DFT results

At the DFT-PBEsol level, SrPb2N2 (P-3m1) shows a bulk modulus of 46 GPa.
At the MACE-MPA-0 (machine-learned potential) level, the yttrium titanium antimonide Y5Ti3Sb8 (R-3m) shows a bulk modulus of 63 GPa.
At the MACE-MPA-0 (machine-learned potential) level, ordered In0.8Ga0.2N (I4/m) shows a bulk modulus of 175 GPa.
According to PET-OMat-S (machine-learned potential), Sr2Rh2Co (Immm) has a bulk modulus of 61 GPa.
According to DFT (LDA), CaCu2In intermetallic (R-3m) has a bulk modulus of 51 GPa.
According to Stillinger-Weber (force field), ZnCd6S3Te4 (R3m) has a bulk modulus of 49 GPa.
At the DFT-PBEsol level, VSnO4 (Pmn21) shows a bulk modulus of 68 GPa.
At the rVV10 level, the tantalum telluride TaTe2 (R-3m) shows a bulk modulus of 35 GPa.
According to DFT-PBEsol, ZrTaNb intermetallic (P3m1) has a bulk modulus of 152 GPa.
According to PET-OMAD-S (machine-learned potential), AlTi4C2S (P-6m2) has a bulk modulus of 148 GPa.
According to DFT-PBEsol, δ-HfN has a bulk modulus of 294 GPa. Experiment gives it a bulk modulus of 306 GPa (rock salt, from single-crystal elastic constants).
According to DFT-PBEsol, Re5Al intermetallic (Cmmm) has a bulk modulus of 320 GPa.